DFT results

- Cu [Fm-3m], interstitial B paired with W substituting for Cu, 108-site supercell, pair separation 2.28 Å, 3 common host neighbors, B coordinated by 6 Cu: DFT-r2SCAN shortest B-Cu distance 1.94 Å